According to ωB97M-V/SMD//B3LYP-D4, the aqueous cleavage of the Si-O bond of Si(OSi(OH)3)F2-OSi(OH)3 (a cluster model of SiO2) by HF2⁻ (3 further explicit waters, etchant at 1 mol/L, associative path) (remark: this method missed its lab check) has a gas-phase ΔEel part of the activation Gibbs energy at 25 °C of 62.4 kJ mol⁻¹, a continuum solvation correction ΔΔG_solv to the free-energy barrier at 25 °C of -42.6 kJ mol⁻¹, a vibrational zero-point term in the activation Gibbs energy at T = 25 °C of 1.9 kJ mol⁻¹, a thermal enthalpy part of the Gibbs energy barrier at 25 °C of -4.5 kJ mol⁻¹ and a -TΔS term in the Gibbs free energy barrier at 25 °C of 10.0 kJ mol⁻¹. According to ωB97M-V/SMD//B3LYP-D4, HBr-mediated Sn–O bond scission in aqueous Sn(CH3)(OH)2-OSn(OH)2CH3 (a molecular model of a tin-oxo photoresist) (3 further explicit waters, etchant at 1 mol/L, its parts already together, a path on which the metal first binds the new group) (remark: this method missed its lab check; the metal has fewer neighbors than in many solids, so may react far more easily than its film; the metal may hold too few waters; ωB97M-V's barriers on metals are below measured ones; forms with a further bridge, which can be much lower, were left out) has a gas-phase ΔEel part of the activation Gibbs energy at 25 °C of 49.8 kJ mol⁻¹, a continuum solvation correction ΔΔG_solv to the free-energy barrier at 25 °C of -28.9 kJ mol⁻¹, a vibrational zero-point term in the activation Gibbs energy at T = 25 °C of -2.8 kJ mol⁻¹, a thermal enthalpy part of the Gibbs energy barrier at 25 °C of -2.3 kJ mol⁻¹ and a -TΔS term in the Gibbs free energy barrier at 25 °C of 6.0 kJ mol⁻¹. At the ωB97M-V/SMD//B3LYP-D4 level, Si–Ge bond oxidation in SiH2(GeH3)-GeH3 (SiGe model cluster) by aqueous HO2⁻ (no further explicit waters, etchant at 1 mol/L, multistep oxidation) (remark: this method missed its lab check; another path, with a much lower barrier, may be taken instead; with so few waters the barrier may be far off; ωB97M-V's barriers for Ge and SiGe are far above those from measured etch rates) shows a gas-phase ΔEel part of the activation Gibbs energy at 25 °C of 29.8 kJ mol⁻¹, a continuum solvation correction ΔΔG_solv to the free-energy barrier at 25 °C of 5.4 kJ mol⁻¹, a vibrational zero-point term in the activation Gibbs energy at T = 25 °C of -3.6 kJ mol⁻¹, a thermal enthalpy part of the Gibbs energy barrier at 25 °C of -1.7 kJ mol⁻¹ and a -TΔS term in the Gibbs free energy barrier at 25 °C of 4.0 kJ mol⁻¹. According to ωB97M-V/SMD//B3LYP-D4, Si–O bond cleavage in Si(OH)3-OAl(OH)2(H2O) (aluminum silicate cluster model) by HF2⁻ in aqueous solution (3 further explicit waters, etchant at 1 mol/L, associative path) (remark: this method missed its lab check; the metal has fewer neighbors than in many solids, so may react far more easily than its film; the metal may hold too few waters; forms with a further bridge, which can be much lower, were left out) has a gas-phase ΔEel part of the activation Gibbs energy at 25 °C of 64.3 kJ mol⁻¹, a continuum solvation correction ΔΔG_solv to the free-energy barrier at 25 °C of 11.2 kJ mol⁻¹, a vibrational zero-point term in the activation Gibbs energy at T = 25 °C of -15.1 kJ mol⁻¹ and a -TΔS term in the Gibbs free energy barrier at 25 °C of 4.7 kJ mol⁻¹. At the ωB97M-V/SMD//B3LYP-D4 level, the aqueous cleavage of the Si-O bond of Si(OH)2-O in the ring Si(OH)2O(SiH2O)2 (a cluster model of strained SiO2) by two HF (3 further explicit waters, etchant at 1 mol/L, its parts already together, associative path) (remark: this method missed its lab check) shows a gas-phase ΔEel part of the activation Gibbs energy at 25 °C of -1.5 kJ mol⁻¹, a continuum solvation correction ΔΔG_solv to the free-energy barrier at 25 °C of -10.0 kJ mol⁻¹, a vibrational zero-point term in the activation Gibbs energy at T = 25 °C of 5.0 kJ mol⁻¹, a thermal enthalpy part of the Gibbs energy barrier at 25 °C of -3.6 kJ mol⁻¹ and a -TΔS term in the Gibbs free energy barrier at 25 °C of 63.5 kJ mol⁻¹. According to ωB97M-V/SMD//B3LYP-D4, the aqueous cleavage of the Si-O bond of Si-OH at a corner of the cube Si8O12, whose other corners bear H (a cluster model of SiO2) by F⁻ (3 further explicit waters, etchant at 1 mol/L, associative path) (remark: this method missed its lab check) has a gas-phase ΔEel part of the activation Gibbs energy at 25 °C of -23.9 kJ mol⁻¹, a continuum solvation correction ΔΔG_solv to the free-energy barrier at 25 °C of 69.6 kJ mol⁻¹, a vibrational zero-point term in the activation Gibbs energy at T = 25 °C of 3.5 kJ mol⁻¹, a thermal enthalpy part of the Gibbs energy barrier at 25 °C of -2.9 kJ mol⁻¹ and a -TΔS term in the Gibbs free energy barrier at 25 °C of 63.9 kJ mol⁻¹. According to ωB97M-V/SMD//B3LYP-D4, aqueous-phase Si–Cl cleavage through HF attack on a Si(SiH3)3–Cl cluster representing silicon after halogen etching (no further explicit waters, etchant at 1 mol/L, direct path with no adduct) (remark: this method missed its lab check) has a gas-phase ΔEel part of the activation Gibbs energy at 25 °C of 109.3 kJ mol⁻¹, a continuum solvation correction ΔΔG_solv to the free-energy barrier at 25 °C of 11.0 kJ mol⁻¹, a vibrational zero-point term in the activation Gibbs energy at T = 25 °C of 2.1 kJ mol⁻¹, a thermal enthalpy part of the Gibbs energy barrier at 25 °C of -2.1 kJ mol⁻¹ and a -TΔS term in the Gibbs free energy barrier at 25 °C of 32.1 kJ mol⁻¹. At the ωB97M-V/SMD//B3LYP-D4 level, the aqueous cleavage of the Ga-O bond of Ga(OH)2(H2O)-OSi(OH)3 (a cluster model of a silicate of Ga) by HF2⁻ (3 further explicit waters, etchant at 1 mol/L, a path on which the metal first binds the new group) (remark: this method missed its lab check; the metal has fewer neighbors than in many solids, so may react far more easily than its film; the metal may hold too few waters; ωB97M-V's barriers on metals are below measured ones; forms with a further bridge, which can be much lower, were left out) shows a gas-phase ΔEel part of the activation Gibbs energy at 25 °C of 95.2 kJ mol⁻¹, a continuum solvation correction ΔΔG_solv to the free-energy barrier at 25 °C of -60.9 kJ mol⁻¹, a vibrational zero-point term in the activation Gibbs energy at T = 25 °C of -1.2 kJ mol⁻¹, a thermal enthalpy part of the Gibbs energy barrier at 25 °C of -1.0 kJ mol⁻¹ and a -TΔS term in the Gibbs free energy barrier at 25 °C of 1.9 kJ mol⁻¹. At the ωB97M-V/SMD//B3LYP-D4 level, the aqueous cleavage of the W-O bond of WO2(OH)-OWO2OH (a cluster model of WO3) by HF (1 further explicit water, etchant at 1 mol/L, a path on which the metal first binds the new group) (remark: this method missed its lab check; the vibrations don't confirm a saddle; the metal has fewer neighbors than in many solids, so may react far more easily than its film; the metal may hold too few waters; ωB97M-V's barriers on metals are below measured ones; forms with a further bridge, which can be much lower, were left out) shows a gas-phase ΔEel part of the activation Gibbs energy at 25 °C of 40.4 kJ mol⁻¹, a continuum solvation correction ΔΔG_solv to the free-energy barrier at 25 °C of 9.2 kJ mol⁻¹, a vibrational zero-point term in the activation Gibbs energy at T = 25 °C of -2.2 kJ mol⁻¹, a thermal enthalpy part of the Gibbs energy barrier at 25 °C of -3.0 kJ mol⁻¹ and a -TΔS term in the Gibbs free energy barrier at 25 °C of 5.7 kJ mol⁻¹. According to ωB97M-V/SMD//B3LYP-D4, the HF-assisted oxidation by H2O2 in water of the Ge-Si bond in a GeH(SiH3)2-SiH3 cluster representing SiGe (3 further explicit waters, etchant at 1 mol/L, its parts already together, multistep oxidation) (remark: this method missed its lab check; ωB97M-V's barriers for Ge and SiGe are far above those from measured etch rates) has a gas-phase ΔEel part of the activation Gibbs energy at 25 °C of 114.4 kJ mol⁻¹, a continuum solvation correction ΔΔG_solv to the free-energy barrier at 25 °C of -37.0 kJ mol⁻¹, a vibrational zero-point term in the activation Gibbs energy at T = 25 °C of -3.1 kJ mol⁻¹, a thermal enthalpy part of the Gibbs energy barrier at 25 °C of 0.4 kJ mol⁻¹ and a -TΔS term in the Gibbs free energy barrier at 25 °C of 51.7 kJ mol⁻¹. According to ωB97M-V/SMD//B3LYP-D4, the breaking by water, helped by NH3, of the Si-Si bond of an edge SiF2-Si on a ten-atom silicon cage capped with H (a (100)-face cluster model of silicon), in aqueous solution (3 further explicit waters, etchant at 1 mol/L, associative path) (remark: this method missed its lab check) has a gas-phase ΔEel part of the activation Gibbs energy at 25 °C of -57.4 kJ mol⁻¹, a continuum solvation correction ΔΔG_solv to the free-energy barrier at 25 °C of 17.1 kJ mol⁻¹, a vibrational zero-point term in the activation Gibbs energy at T = 25 °C of 10.3 kJ mol⁻¹, a thermal enthalpy part of the Gibbs energy barrier at 25 °C of -1.0 kJ mol⁻¹ and a -TΔS term in the Gibbs free energy barrier at 25 °C of 60.1 kJ mol⁻¹. At the ωB97M-V/SMD//B3LYP-D4 level, the aqueous cleavage of the Ti-O bond of Ti(OH)2F-OTi(OH)3 (a cluster model of TiO2) by H3PO4 (3 further explicit waters, etchant at 1 mol/L, a path on which the metal first binds the new group) (remark: this method missed its lab check; the vibrations don't confirm a saddle; the metal has fewer neighbors than in many solids, so may react far more easily than its film; the metal may hold too few waters; ωB97M-V's barriers on metals are below measured ones; forms with a further bridge, which can be much lower, were left out) shows a gas-phase ΔEel part of the activation Gibbs energy at 25 °C of 14.7 kJ mol⁻¹, a continuum solvation correction ΔΔG_solv to the free-energy barrier at 25 °C of 26.8 kJ mol⁻¹, a vibrational zero-point term in the activation Gibbs energy at T = 25 °C of 3.9 kJ mol⁻¹, a thermal enthalpy part of the Gibbs energy barrier at 25 °C of -4.7 kJ mol⁻¹ and a -TΔS term in the Gibbs free energy barrier at 25 °C of 8.9 kJ mol⁻¹. According to ωB97M-V/SMD//B3LYP-D4, the aqueous cleavage of the B-O bond of B(OH)2-OSi(OH)3 (a cluster model of borosilicate glass) by HF (4 further explicit waters, etchant at 1 mol/L, associative path) (remark: this method missed its lab check) has a gas-phase ΔEel part of the activation Gibbs energy at 25 °C of -35.3 kJ mol⁻¹, a continuum solvation correction ΔΔG_solv to the free-energy barrier at 25 °C of 7.8 kJ mol⁻¹, a vibrational zero-point term in the activation Gibbs energy at T = 25 °C of 14.4 kJ mol⁻¹, a thermal enthalpy part of the Gibbs energy barrier at 25 °C of -5.6 kJ mol⁻¹ and a -TΔS term in the Gibbs free energy barrier at 25 °C of 68.3 kJ mol⁻¹. At the ωB97M-V/SMD//B3LYP-D4 level, the F⁻-mediated oxidation of the Si-Si linkage of cluster Si(SiH3)2F-SiH3 (silicon model) by H2O2 in H2O (3 further explicit waters, etchant at 1 mol/L, its parts already together, multistep oxidation) (remark: this method missed its lab check) shows a gas-phase ΔEel part of the activation Gibbs energy at 25 °C of 21.8 kJ mol⁻¹, a continuum solvation correction ΔΔG_solv to the free-energy barrier at 25 °C of 38.1 kJ mol⁻¹, a vibrational zero-point term in the activation Gibbs energy at T = 25 °C of -12.5 kJ mol⁻¹, a thermal enthalpy part of the Gibbs energy barrier at 25 °C of -2.4 kJ mol⁻¹ and a -TΔS term in the Gibbs free energy barrier at 25 °C of 5.2 kJ mol⁻¹.